Within DFT-HSE06, SrCaSe4 [P4/nbm] (on the lattice of SrCaTe4) is found to have a calculated smallest direct gap of 2.177 eV and a median energy of the optical transitions of 5.834 eV.
Zr5TaRu8Ga2 [P2/m] (+1.6% biaxial strain in the (100) plane) was studied in HISS, where its density of states within about 0.4 eV of the Fermi level equals 0.240 states/eV per atom.